DFT results

At the hybrid DFT (HSE06) level, a nearest-neighbor Zr_Hf–Si_Hf pair in ferroelectric orthorhombic hafnium oxide (charge -1, spin 1/2, about C1 symmetry, nucleus: O with 1 Si at 1.68 Å and 2 Hf at 2.17 to 2.22 Å, 1.68 Å from the atom with the most spin) (remark: the electron may be partly the host's own) shows a ¹⁷O A_iso of -67.6 MHz, an axial component of the ¹⁷O hyperfine tensor, (A∥ − A_iso)/2 of -10.7 MHz, a site spin magnetisation (Voronoi-cell integration) of 0.065 electrons, a s-orbital spin population in the atom's PAW sphere of 0.008 electrons and a net p-electron spin within the atom's projector augmented-wave sphere of 0.047 electrons. At the DD-PBE0 on HSE06 geometries level, a nearest-neighbor Sc_Zr–N_O pair in monoclinic zirconia (charge -1, spin 1/2, on the O site with 4 Zr at a mean 2.21 Å, about C1 symmetry, nucleus: O with 4 Zr at 2.14 to 2.32 Å, 2.63 Å from the atom with the most spin) (remark: this charge is never the stable one) shows a ¹⁷O A_iso of -10.0 MHz, an axial component of the ¹⁷O hyperfine tensor, (A∥ − A_iso)/2 of -4.38 MHz, a ¹⁷O nuclear quadrupole coupling e²Qq/h of -0.71 MHz and a site spin magnetisation (Voronoi-cell integration) of 0.025 electrons.